compound	space group	case	theory	remark	result
Zr(OH)4(H2O)2 + C3H4O4 = Zr(C3H2O4)(OH)2(H2O)4 (aqueous)	-	ligand, in any protonation state: malonate	ωB97M-V/SMD//B3LYP-D4 with 12 explicit outer waters	not checked against measurements, and ωB97M-V/SMD's mean absolute error on binding constants is 1.8 log units	log10 of the equilibrium constant at 25 °C 10.1; standard Gibbs energy of reaction at 25 °C -57.4 kJ/mol
NHN_ad → NH_ad + N_ad on TiN(100) (mixed N and Ti termination)	-	-	harmonic transition-state theory on rev-vdW-DF2	this method missed its lab check on barriers; a much lower path may exist	log10 of the forward rate constant in s⁻¹ (200 °C) -6.3; log10 of the forward rate constant in s⁻¹ (300 °C) -2.9; log10 of the forward rate constant in s⁻¹ (400 °C) -0.5; log10 of the backward rate constant in s⁻¹ (300 °C, per site at unit coverages) 1.5
Σ27 (552)[1-10] symmetric tilt grain boundary in CsCl-type RuAl	-	-	DFT-PBEsol	not checked against measurements	work of separation 3.93 J/m²
amorphous In-Ga-Zn oxide (In:Ga:Zn = 3:1:2)	-	In atom (bonded to 5 O; 2.94 Å from the defect) at an O vacancy holding one H (charge +1; as H on metal; the missing O was bonded to 2 In and 2 Zn; nearest metals Zn at 1.9 Å, In at 2.1 Å, In at 2.9 Å, Zn at 3.1 Å and Ga at 3.1 Å)	DFT-r2SCAN	not checked against measurements; a learned potential made the glass; without the cell's charged background, about 0.2 eV higher per unit of positive charge; with the core hole its sign may differ	initial-state In 1s binding-energy shift (relative to its element's mean in the defect-free film) -0.31 eV; initial-state In 1s binding-energy shift (relative to the same atom without the defect) -0.06 eV
amorphous In-Zn oxide (In:Zn = 1:2)	-	H atom (neighbours Zn at 1.78 Å (which has 3 O), In at 1.86 Å (3 O); nearest O at 2.53 and 2.60 Å) at an O vacancy holding two H (charge 0; as two H on metals; the missing O was bonded to 4 In; nearest metals In at 2.3 Å, In at 2.6 Å, In at 2.6 Å, In at 2.8 Å and Zn at 3.0 Å)	DFT-r2SCAN	such values missed their lab check, which had only other elements; a learned potential made the glass	quadrupole coupling C_Q of ²H 0.043 MHz; field-gradient asymmetry η 0.76
amorphous In-Ga-Zn oxide (In:Ga:Zn = 10:1:1)	-	In atom (bonded to 5 O; 3.62 Å from the defect) at an O vacancy holding one H (charge -1; as H on metal; the missing O was bonded to 2 In and 1 Ga; nearest metals Ga at 2.0 Å, In at 2.7 Å, In at 3.0 Å, In at 3.1 Å and In at 3.4 Å)	DFT-r2SCAN	not checked against measurements; a learned potential made the glass; it may ionize in a larger cell; metals trap two of the electrons, and in HSE06 such forms are almost never as stable as charge +1; includes a lasting rearrangement of the glass; without the cell's charged background, about 0.2 eV higher per unit of positive charge; with the core hole its sign may differ	initial-state In 1s binding-energy shift (relative to its element's mean in the defect-free film) -0.40 eV; initial-state In 1s binding-energy shift (relative to the same atom without the defect) -0.18 eV
reactant complex of the gas-phase reaction Si(CH3)3(OCH3) + Si(O)(OSiH3)2 → Si(CH3)3(OSi(OCH3)(OSiH3)2)	-	singlet; second reactant: a molecular model of a silanone, which is an Si=O; surface modeled: silica	ωB97X-D3(BJ)	-	entropy at 298 K and 1 bar relative to the separated reactants -193.7 J/(mol K); total Hirshfeld charge on the first reactant's atoms 0.37 e
hydroxyl-covered monoclinic HfO2(-111) with OH densities of 2.3 nm⁻² (terminal) and 2.3 nm⁻² (bridging)	-	C atom (in C12H14Hf; bonded to 3 H and C; 1.1 Å above the adsorbate-free surface's top heavy atom) of the adsorbed product of the step O-H* + O-Hf(MeCp)2(OMe)* → (O)2Hf(MeCp)2* + MeOH (earlier: Hf(MeCp)2Me(OMe) binds at O-H and loses Me as CH4), at a coverage of 0.76/nm²	r2SCAN ΔSCF on r2SCAN+rVV10 geometries	its lab check passed, but had no case like this; the product may have lower forms	core-level C 1s binding energy (from the vacuum level of the adsorbate-free surface, calibrated to one measured line) 290.29 eV
hcp-Ru(10-11) slab with one F atom adsorbed per supercell	-	termination with the outermost layer 0.34 Å above the one beneath it, 105 Å² surface supercell	r2SCAN + Boltzmann transport	this method missed its lab check	diffuseness 1 - p of electron scattering (share of drift momentum lost, 0 if specular) 0.616; added resistivity times thickness per surface of a thick film (averaged over current directions) 5.55 μΩ cm nm; added resistivity times thickness per surface of a thick film (current along [1-210]) 5.11 μΩ cm nm; added resistivity times thickness per surface of a thick film (current along [10-1-2]) 5.99 μΩ cm nm; diffuse-scattering cross-section per defect 9.8 Å²; rise in resistivity times thickness over the clean surface's, scaled to one defect per nm² 0.89 μΩ cm nm
diamond cubic Si	Fd-3m, cubic	Ge–vacancy defect pair (Ge_Si–V_Si), charge +1, spin 1/2, about Cs symmetry, nucleus: Si with 4 Si at 2.35 to 2.36 Å, 3.84 Å from the atom with the most spin	DD-PBE0 on HSE06 geometries	sensitive to the k-mesh	net spin on the atom (in its Voronoi cell) 0.037 electrons
gaseous BOF2	-	name: difluorooxoboron	B2GP-PLYP-D3(BJ)//ωB97X-D3(BJ)	not checked against measurements	vertical ionization energy 14.02 eV; adiabatic ionization energy 13.13 eV; vertical electron affinity 3.14 eV; adiabatic electron affinity 3.70 eV; anion vertical detachment energy 4.34 eV
Mn at the Σ7 (321)[-111] symmetric tilt grain boundary in fcc Ir	-	one solute atom per 0.83 nm²	DFT-PBEsol	the same calculation in r2SCAN missed its lab check	segregation energy from a substitutional site in bulk Ir (negative if bound) (most stable site) 0.03 eV
disordered RuO2 adlayer on Ru(0001) with surface OH coverage of 3.8 per nm² (model of native RuOx on Ru)	-	reaction O-[C3H9Si]* + Hf(NMe2)4 → O-Hf(NMe2)3* + [C3H9Si]NMe2 (Hf(NMe2)4 = tetrakis(dimethylamido)hafnium) at a full inhibitor layer of (dimethylamino)trimethylsilane (bound by SiMe3(NMe2) + H* → SiC3H9* + C2H7N; 2.5 per nm²), surface cell area 1.57 nm², p = 10 Pa	transition-state theory on rev-vdW-DF2//r2SCAN+rVV10	not checked against measurements; a structure isn't fully relaxed; an upper limit; from a constrained structure, not a true saddle; its electronic state is in doubt; one patch of a glass that a learned potential made; the final products' energy is unknown; the true top may be higher; with estimated vibrations	log10 of the net rate per site in s⁻¹, ignoring competing reactions (150 °C) -29.2; log10 of the net rate per site in s⁻¹, ignoring competing reactions (250 °C) -24.6; log10 of the net rate per site in s⁻¹, ignoring competing reactions (350 °C) -21.5
aqueous cleavage of the Si-N bond of Si(NHSiH3)2F-NHSiH3 (a cluster model of silicon nitride) by water (helped by NH4⁺)	-	associative attack at 1 molar etchant, with 3 more water molecules included explicitly	ωB97M-V/C-PCM//B3LYP-D4	this method missed its lab check; the change with temperature is unreliable; ωB97M-V's Si-N barriers are far below those from measured etch rates	log10 of the Eyring rate per bond in s⁻¹ (80 °C, 1 mol/L of etchant) -1.2
outward diffusion of O at the Si-terminated CoSi2(111) surface	-	2.0 O atoms/nm², from its most stable site up to 2.58 Å deep to that on the surface	rev-vdW-DF2	not checked against measurements; the thin clean slab is slightly more stable with its upper planes slid	overall barrier (without zero-point energy) 0.61 eV; zero-point correction to the barrier -0.03 eV; rate prefactor (300 °C) 6.3e+12 s⁻¹
CsCl-type OsAl(110) roughened by a half-monolayer strip of its own atoms between two straight steps	-	step-step distance approx. 12.7 Å, in-plane cell area 76 Å²	r2SCAN + Boltzmann transport	this method missed its lab check on pure metals; the bare face reconstructs in a wider cell	diffuseness 1 - p of electron scattering (share of drift momentum lost, 0 if specular) 0.704; added resistivity times thickness per surface of a thick film (averaged over current directions) 7.70 μΩ cm nm; added resistivity times thickness per surface of a thick film (current along [001], parallel to the steps) 1.80 μΩ cm nm; added resistivity times thickness per surface of a thick film (current along [1-10], across the steps) 13.64 μΩ cm nm
gold interstitial in amorphous TiN	-	relaxed from the largest voids, site-averaged	DFT-r2SCAN	not checked against measurements; a learned potential made the glass; the glass settled further at some sites	solution energy (against bulk Au) 1.35 eV
5-layer-thick MoS2 film stacked AbA-BaB-AcA-BaB-AbA	-	stacking written from the bottom layer up, anion sites capitalized	rev-vdW-DF2 with spin-orbit coupling	not checked against measurements	valence band maximum relative to the vacuum above (at Γ) -5.500 eV; share of the valence band maximum on layer 1 from the bottom 4 %; share of the valence band maximum on layer 2 from the bottom 24 %; share of the valence band maximum on layer 3 from the bottom 45 %; share of the valence band maximum on layer 4 from the bottom 24 %; share of the valence band maximum on layer 5 from the bottom 4 %
ZB GaAs	-	vanadium dopant on a Ga site	DFT-HSE06	a charge may not be stable; this method missed its lab check	highest stable charge 0.00 e; lowest stable charge -1 e
S on the Cu site at the (101)[010] symmetric tilt grain boundary in θ-CuAl2	-	Γ = 1/0.92 atoms/nm²	RPBE	not checked against measurements; a lower structure of the clean boundary exists	Rice-Wang change in the work of separation per solute atom (negative if embrittling) (solute left where the cleavage finds it) -1.30 eV
OH-terminated amorphous SiO2 (4.1 OH nm⁻²)	-	reaction [C2H3O2]* + Mo(cht)(CO)3 → [C2H3O2]Mo(cht)(CO)2* + CO (Mo(cht)(CO)3 = tricarbonyl(cycloheptatriene)molybdenum) at a full inhibitor layer of acetic acid (bound by AcOH + OH* → C2H3O2* + H2O; 3.4 per nm²), less one molecule per cell,, 1.45 nm² of surface per supercell	ωB97M-V//r2SCAN+rVV10	not checked against measurements; one patch of a glass that a learned potential made; the slab has a lower form	reaction energy (from the separated reactants to the adsorbed products) 0.27 eV; reaction energy (from the separated reactants to the separated products) 0.50 eV
Ar + Ba system (two neutral atoms in free space)	-	lowest state found, referenced to the free atoms	scalar-relativistic r2SCAN	not checked against measurements	interaction energy (3.25 Å apart) 0.167 eV; interaction energy (3.5 Å apart) 0.122 eV; interaction energy (3.75 Å apart) 0.094 eV; interaction energy (4 Å apart) 0.066 eV
InGaZnO4	P2/m	Mg on Zn's site next to Sn on In's site, Ga and Zn ordered in rows, charge +1, on the In site with 6 O at 2.17 to 2.23 Å	DFT-r2SCAN	-	Bader charge of Zn (one atom 4.8 Å from the defect's centre) 1.33 e
clean (0001) surface of cobalt	-	acetylacetone (enol) adsorbed, 0.84 nm² of surface per supercell	optB88-vdW//r2SCAN+rVV10	not checked against measurements	molecular adsorption energy (negative if bound) -1.00 eV